Calculated properties

With HSE06-D3(BJ)//r2SCAN+rVV10, we obtain for the reaction Al* + 3 F* + TMEDA(g) → Al vacancy + AlF3(TMEDA)(g) (TMEDA = tetramethylethylenediamine) at a top Al atom (originally bonded to 5 F) on AlF₃ in the amorphous phase (1.39 nm² surface cell) (remark: not checked against measurements; one site of one small amorphous model) a ΔE_overall per atom removed of 1.82 eV. With HSE06 on r2SCAN geometries, we obtain for V-doped 4H-SiC (P6₃mc, 1.56% of Si sites substituted, 7.6×10²⁰ cm⁻³) (neutral dopant in a periodic supercell, quasi-cubic site with 4 C neighbors, undoped r2SCAN lattice parameters, C_s site symmetry, without SOC) (remark: not checked against measurements) a calculated bandgap of the undoped material of 3.136 eV. Calculations on an O atom (bonded to 2 In and 1 Zn; 3.74 Å from the defect) at an O vacancy (charge +2; the missing O was bonded to 1 In and 3 Zn; nearest metals Zn at 1.8 Å, Zn at 2.0 Å, In at 2.7 Å, Zn at 2.7 Å and In at 3.3 Å) in In-Zn-O in the amorphous phase (In:Zn at. ratio 2:1) with LAK on r2SCAN geometries (remark: such values missed their lab check; a learned potential made the glass; the sign means little, as η is near 1) yield a C_Q (e²qQ/h) of ¹⁷O of -4.14 MHz. With ωB97X-D3(BJ), we obtain for the saddle point for the gas-phase MoCl₄F + HF → MoCl₃F₂ + HCl protonolysis reaction (via the spin-doublet route) a length of the developing hydrogen–chlorine bond of 1.47 Å and a Mayer bond order (MBO) of the H–Cl bond being formed of 0.60. With TASK, we obtain for N substituting for O near the a-HfO₂/a-InGa₃Zn₂O₈ interface (at a depth of 0.6 Å in amorphous InGa₃Zn₂O₈ from interface 1, with 1 Ga, 1 Hf and 1 Zn nearest neighbors) (remark: one site in one model; a metastable level in HSE06; the same calculation in HSE06 missed its lab check) a Fermi level above the amorphous InGa₃Zn₂O₈ VBM at which charge states 0 and -1 have equal formation energy of 1.60 eV. Calculations on the aqueous equilibrium [Cr(CH3N5)(OH)(H2O)4]²⁺ + CH2N5⁻ ⇌ [Cr(CH3N5)2(OH)2(H2O)2]⁺ + H2O (ligand, in any protonation state: 5-aminotetrazolate) with PBE0-D3(BJ)/SMD//B3LYP-D4 with no outer waters (remark: the same calculation in ωB97M-V/SMD missed its lab check; the method's mean absolute error on like measurements is 10.0 log units) yield a common logarithm of the equilibrium binding constant at 25 °C of 10.7. With TASK on r2SCAN geometries, we obtain for MgZnO2 (Pmc21) with Si on 12.5% of the Mg sites (2.6×10²¹ cm⁻³) (ordered alloy, periodic array of neutral dopants, at the undoped r2SCAN lattice, no spin-orbit coupling) (remark: not checked against measurements) a band velocity at the Fermi surface normalized to the undoped band's (corrected for the dopant array's band folding) of 0.88, an unfolded spectral weight at the Fermi level of 84 %, a contribution of silicon orbitals to the band on the Fermi surface (FS) of 1.3 % and a fraction of the band on the replaced host atom prior to doping, at the Fermi surface of 0.7 %. Calculations on the decomposition of ZrI* to Zr* and I* on Si-terminated ZrSi₂(021) (c < a < b) with rev-vdW-DF2 (remark: this method missed its lab check) yield an energy barrier for the surface reaction from the adsorbed initial state of 1.06 eV. Calculations on interstitial oxygen near the interfaces of a Hf₀.₅Zr₀.₅O₂/SiO₂ bilayer dielectric on Si(001) (0.3 Å into the amorphous Hf0.5Zr0.5O2 from interface 2, the first interface of SiO2 with Hf0.5Zr0.5O2, bonded to 1 Hf + 1 O + 1 Zr at charge 0, bonded to 1 Si + 1 Zr at charge -2, Fermi level at the VBM of Si, against O2 molecules) with HISS (remark: one site in one model; the defect moves or rebonds away from this site; not checked against measurements) yield a formation energy for a defect charge of -2 of -0.24 eV. With TASK on r2SCAN geometries, we obtain for Te-doped AlSb (F-43m, 2.7×10²⁰ cm⁻³, 1.56% of Sb sites substituted) (non-SOC calculation, ordered array of charge-neutral dopants, undoped r2SCAN+rVV10 cell parameters) (remark: not checked against measurements) a rigid-band E_F − E_CBM of the pure host at equal electron concentration of 0.115 eV and a density of states at the Fermi energy for a rigid-band model of the pristine host with equal electron density of 3.3e+21 per eV per cm³. With ωB97M-V//r2SCAN+rVV10, we obtain for RuO₄ on chlorinated r-TiO₂(110) with terminal and bridging Cl densities of 2.6 and 2.6 nm⁻² (molecular adsorption, coverage 0.87 nm⁻²) (remark: not checked against measurements; depends on the slab's thickness) an adsorbate binding energy E_b (more negative = stronger binding) of -1.07 eV. With r2SCAN on HSE06 geometries, we obtain for the complex formed by C-site S and Si-site Be in 4H-SiC (4H polytype, charge +1, spin 1/2, on the hexagonal site of Si and the quasi-cubic site of C, about C1 symmetry, nucleus: C with 4 Si at 1.88 to 1.90 Å, 2.97 Å from the atom with the most spin) (remark: in a test radical the isotropic part was over 25% off the all-electron value) an isotropic ¹³C hyperfine coupling constant of 15.1 MHz and a ¹³C anisotropic hyperfine parameter b (A∥ = a + 2b) of 7.77 MHz. With RPBE//rev-vdW-DF2, we obtain for Al(C₂H₅)₂I* → Al(C₂H₅)₂* + I* on Al/Cu-terminated η2-CuAl(001) (axes b < c < a) (remark: this method puts whole depositions too far uphill) a ΔE_r (each adsorbed species calculated separately) of -0.01 eV. Calculations on Mo(PF3)3 adsorbed on Mo/Si-terminated tetragonal MoSi2(110) with RPBE//rev-vdW-DF2 (remark: the same calculation in rev-vdW-DF2 missed its lab check; a ligand is bound by another atom than usual) yield a formation energy (reference phases: Mo(s), HF(g), PH₃(g), H₂(g)) of -4.45 eV. Calculations on the aqueous cleavage of the Si-N bond of Si(OSi(OH)3)(OH)2-NHSiH3 (a cluster model of nitride with silica on it) by HF with H3PO4 (3 more waters included explicitly, 1 mol dm⁻³ etchant with its components already associated, proceeds associatively) with r2SCAN-D4/SMD//B3LYP-D4 (remark: this method missed its lab check; the change with temperature is unreliable; ωB97M-V's Si-N barriers are far below those from measured etch rates) yield a log10 of the Eyring rate constant per bond (s⁻¹) at 80 °C and 1 M preassociated etchant of 9.0 and a log10 of the Eyring rate constant per bond (s⁻¹) at 160 °C and 1 M preassociated etchant of 7.4. Calculations on a wurtzite Zn₀.₆₇Mg₀.₃₃O(0001) thin-film capacitor with its top and bottom Pd(111) electrodes shorted together (film of 8 cation planes, ordered alloy, rarer cation arranged in zigzag chains, cubic close-packed Pd strained in-plane to the film, abrupt interfaces and a single domain, interface the polarization is directed away from) with r2SCAN+rVV10 (remark: not checked against measurements) yield a number of contacts per unit area between film O and electrode Pd atoms of 11.0 per nm², a shortest contact distance between film O and electrode Pd atoms of 2.17 Å, a mean interfacial bond length between film O and electrode Pd of 2.18 Å, a number of contacts per unit area between film Zn and electrode Pd atoms of 14.7 per nm², a shortest contact distance between film Zn and electrode Pd atoms of 2.68 Å and a mean interfacial bond length between film Zn and electrode Pd of 2.99 Å. Calculations on Li-Zr codoped zincblende GaN with 12.5% and 25% of the cations replaced, respectively (σ = 0, single SQS configuration, Ga₃₀Zr₁₂Li₆N₄₈) with r2SCAN+rVV10 yield a mean Ga charge state from Bader partitioning, positive for electron loss of 1.61 e, a mean Li charge state from Bader partitioning, positive for electron loss of 0.88 e, a mean Zr charge state from Bader partitioning, positive for electron loss of 2.26 e and a mean N charge state from Bader partitioning, positive for electron loss of -1.69 e. Calculations on CF₃C(O)₂CC(CF₃)O(a) → CF₃C(O)CC(CF₃)O(a) + O(a) on the Ir(100) facet with r2SCAN+rVV10//rev-vdW-DF2 (remark: the same calculation in rev-vdW-DF2 missed its lab check) yield an energy barrier for the surface reaction from the adsorbed initial state of 0.32 eV. Calculations on an In atom (bonded to 5 O; 3.24 Å from the defect) at interstitial H (charge -1; as H on metal; nearest metals Zn at 1.7 Å, In at 1.9 Å, Zn at 2.5 Å, Ga at 2.9 Å and In at 3.2 Å) in a-In–Ga–Zn–O with cation ratio In:Ga:Zn = 5:1:3 with HSE06 on r2SCAN geometries (remark: such values missed their lab check, which had only other elements; a learned potential made the glass; usually not the lowest form at this charge) yield a nuclear quadrupole interaction constant C_Q(¹¹⁵In) of -203 MHz. With HSE06 ΔSCF on r2SCAN+rVV10 geometries, we obtain for an Al atom (bonded to H and 2 C, and to O of the surface) of intact adsorbed AlHMe2 on trimethylsilylated α-cristobalite SiO₂(101) (2.4 OSiMe3/nm², 2.4 OH/nm²) (0.61 nm⁻² coverage) (remark: its lab check passed, but had no case like this; one of several forms of this termination; its calibration, in a metal, may not carry over) an Al 2p3/2 binding energy (referenced to the vacuum level of the adsorbate-free surface, calibrated to one measured line) of 77.46 eV. Calculations on B_i near the SiO₂/Si(001) interface in model 2 (0.6 Å into the Si from interface 1, bonded to 2 O + 1 Si at charge +1, bonded to 2 O + 1 Si at charge -1) with HSE (remark: one site in one model; this method missed its lab check) yield an isotropic part of the 29Si hyperfine tensor at the atom with the largest spin, charge state 0 of -306.3 MHz. With rev-vdW-DF2, we obtain for TiI₄(ads) on Al₃Ti(110) with Al termination and a precoverage of 17.1 Al/nm² (surface cell area 1.4 nm²) (remark: this method missed its lab check on clean surfaces; an adsorbed state may be short-lived; it may split as it lands) an adsorption energy ΔE_ads (exothermic negative) of -1.76 eV and a change in adsorption energy relative to the clean surface (positive = weaker binding) of 0.68 eV. Calculations on TaBr₅ on the Si-terminated (101̄2) surface of TaSi₂ precovered with 6.5 I/nm² (surface cell area 1.53 nm²) with r2SCAN+rVV10//rev-vdW-DF2 (remark: the same calculation in rev-vdW-DF2 missed its lab check on clean surfaces; the surface itself rearranges; an adsorbed state may be short-lived; the search may have missed a lower arrangement of the layer; the clean surface was searched harder than the layer; it binds differently on the clean surface) yield a change in adsorption energy relative to the clean surface (positive = weaker binding) of 1.49 eV. With rev-vdW-DF2, we obtain for CH₃C(O)₂CC(O)O(ads) → CH₃C(O)O(ads) + CC(O)O(ads) on Rh(100) (remark: not checked against measurements) a ΔE_r (each adsorbed species calculated separately) of -0.72 eV.